Computed values

Q: What does r²SCAN give for a Ga atom (bonded to 4 O; 3.56 Å from the defect) at interstitial H (charge -1; as a hydroxyl; nearest metals Zn at 2.5 Å, In at 2.7 Å, In at 2.7 Å, Ga at 2.9 Å and Ga at 3.6 Å) in low-density amorphous InGaZnO4 (4.75 g/cm³) (remark: not checked against measurements; a learned potential made the glass; it may ionize in a larger cell; metals trap two of the electrons, and in HSE06 such forms are almost never as stable as charge +1; without the cell's charged background, about 0.2 eV higher per unit of positive charge; with the core hole its sign may differ)?
A: The Ga 1s XPS binding energy shift (initial-state approximation) referenced to the mean of all Ga sites in the defect-free film is 0.23 eV and the initial-state Ga 1s core-level shift (CLS) from the same atom's binding energy in the pristine structure is -0.04 eV.